Calculated properties

| Formula | Symmetry | System | Functional | Remark | Result |
|---|---|---|---|---|---|
| tetragonal CoCu | P4/nmm | - | PBE | - | second-order elastic constant C$_{12}$ 78.72 GPa; second-order elastic constant C$_{13}$ 138.3 GPa; second-order elastic constant C$_{33}$ 202.6 GPa; second-order elastic constant C$_{44}$ 102.6 GPa; maximum local spin moment 1.585 μ_B; ħω_p (directional average) 6.304 eV |
| orthorhombic Ni$_2$GaBi | Pmn2$_1$ | -0.8% biaxial strain in the (001) plane | PBE | - | longest Ni–X distance (X = first-shell neighbor) 2.980 Å; out-of-plane strain ε$_⊥$ for the (001) orientation 1.081 % |
| cubic Cs3Sb | Fm-3m | -1.2% uniaxial strain along [110] | PBEsol | doubtful | reciprocal of the direction-averaged inverse hole effective mass 0.616 m_0 |
| monoclinic Mg$_3$S$_2$Se | Cm | - | vdW-DF2 | - | cell volume per atom 25.5 Å³ per atom |
| monoclinic Mg$_2$MnSe$_3$ | C2/m | +2% biaxial strain in the (100) plane | PET-OMat-S (machine-learned potential) | - | E(ε) − E(0) 6.409 meV atom⁻¹; mean biaxial stress (tension positive) 2.432 GPa |
| half-Heusler LuNiBi | F-43m | -1.5% biaxial strain in the (001) plane, other dimensions held | PBEsol | - | softest optical mode frequency at q = 0 (negative if unstable) 134.2 cm^-1 |
| AlGaAs2 | Pmn21 | - | PBEsol | - | cell volume per atom 23.0 Å³ per atom |
| monoclinic InGa$_2$AlSb$_2$As$_2$ | Cm | at 2 GPa | PBE | - | longest Sb–X distance (X = first-shell neighbor) 2.797 Å; relative volume change -3.644 % |
| InGaSe2 | I222 | +1.2% biaxial strain in the (001) plane | PET-OMAD-S (machine-learned potential) | - | cell volume per atom 24.8 Å³ per atom |
| rhombohedral Cu$_2$SnGeO$_6$ | R3 | - | SevenNet-l3i5 (machine-learned potential) | - | ΔH$_f$ -1.08 eV per atom |
| hexagonal ordered W$_{0.5}$Mo$_{0.5}$Te$_2$ | P$\bar{6}$m2 | -1.6% biaxial strain in the (0001) plane | rev-vdW-DF2 | doubtful | E(ε) − E(0) 6.650 meV atom⁻¹ |
| trigonal Co$_2$Ni$_2$Cu$_4$Al$_7$ | P3m1 | -3.6% biaxial strain in the (0001) plane, other dimensions held | PBE | - | nearest-neighbor distance averaged over all atoms 2.394 Å; minimum first-shell coordination distance d$_{min}$ of Al 2.380 Å; longest Al–X distance (X = first-shell neighbor) 2.905 Å |